When h-BN [P63/mmc, no. 194] (at a pressure of 6 GPa) is calculated with HSE06+BSE, the electron–hole binding energy of the lowest direct excitonic state is 0.581 eV, the lowest optically allowed excitonic transition energy is 5.337 eV and the n_BSE(589 nm) is 2.251. As measured, BN (hexagonal, P63/mmc) at ambient pressure has an exciton binding energy of 150 meV (approximate) and a refractive index of 1.8.
We ran r²SCAN on Br1 H1 K2 S1 [P21/m, no. 11] and found that its volume per atom is 28.4 Å3/atom.
We ran revPBE0 on ordered Ge0.25Si0.75 [P-4m2, no. 115] (at a pressure of 1 GPa) and found that its calculated VBM–CBM gap is 1.58 eV.
We ran PET-MAD-S 1.6 (machine-learned potential) on Al5P2Sb3 [R3m] and found that its frequency of the lowest Γ-point optical mode (negative values denote imaginary frequencies) is 41.17 cm^-1, its lattice thermal conductivity at room temperature, averaged over x, y and z is 24.32 W/(m·K), its basal-plane (⊥ c) lattice thermal conductivity at room temperature is 27.88 W/(m·K), its c-axis lattice thermal conductivity at room temperature is 17.21 W/(m·K) and its lattice thermal conductivity (κ_xx + κ_yy + κ_zz)/3 at room temperature with one isotope per element is 24.64 W/(m·K).
When C4 Mn1 [Pnnm, no. 58] (in the unit cell of MnB4) is calculated with PBEsol+DMFT, the largest persistent d-electron local moment in the paramagnet is 1.138 Bohr magnetons, the instantaneous d-shell moment (maximum over sites) is 2.079 Bohr magnetons and the effective mass enhancement is 3.054.
We ran r²SCAN on Al2 K1 Nb1 O6 [C2/m, no. 12] and found that its d_avg (Al site to first-shell neighbours) is 2.185 Å.
When Fe1 Ga5 Hf1 [P4/mmm, no. 123] is calculated with vdW-DF-cx, the mean density of states in a window of roughly ±0.2 eV centred on E_F is 0.382 states/eV per atom.
We ran LDA on Ir1 W1 [I41/amd, no. 141] and found that its mean density of states in a window of roughly ±0.2 eV centred on E_F is 0.767 states/eV per atom and its average v_F is 5.115 10⁵ m/s.
We ran GGA-PBEsol on Na2SnF6 [P-31m] (on the lattice of Na2TiF6) and found that its frequency of the lowest Γ-point optical mode (negative values denote imaginary frequencies) is 50.23 cm^-1, its average electronic part of the relative permittivity is 2.075, its directionally averaged long-wavelength refractive index is 1.441 and its signed birefringence (n_ε − n_ω) is -0.001.
When Au1 Cs1 Mg1 S1 Se1 [C2/m, no. 12] is calculated with r²SCAN, the average electronic part of the relative permittivity is 4.482 and the directionally averaged long-wavelength refractive index is 2.117.
We ran HSE on Ag1 Mg2 Pd1 [Fm-3m, no. 225] (remark: doubtful: it includes the strain energy of another functional's geometry) and found that its formation energy per atom is -0.53 eV per atom.
When Fe3GaAl2 [P4/mmm] is calculated with GGA-PBEsol, the bulk elastic modulus is 192 GPa.
When Ga1 Li2 Mg2 O6 Tl1 [C2, no. 5] is calculated with MACE-MPA-0 (machine-learned potential), the volume per atom is 10.3 Å3/atom.
We ran HISS+SOC on ordered Ta0.5Nb0.5As2 [Cm, no. 8] (uniaxially strained by +3% along [001]) and found that its E_strained − E_unstrained is 13.43 meV atom⁻¹ and its uniaxial stress σ (positive in tension) is 7.942 GPa.
We ran r²SCAN on MgZnO2 [R-3m] and found that its lattice thermal conductivity at room temperature, averaged over x, y and z is 12.38 W/(m·K), its basal-plane (⊥ c) lattice thermal conductivity at room temperature is 13.25 W/(m·K), its c-axis lattice thermal conductivity at room temperature is 10.63 W/(m·K) and its lattice thermal conductivity (κ_xx + κ_yy + κ_zz)/3 at room temperature with one isotope per element is 12.74 W/(m·K).
We ran GGA-PBEsol on Be1 S3 Te1 Zn3 [P3m1, no. 156] (remark: without LO-TO splitting) and found that its top zone-centre optical mode is 571 cm^-1.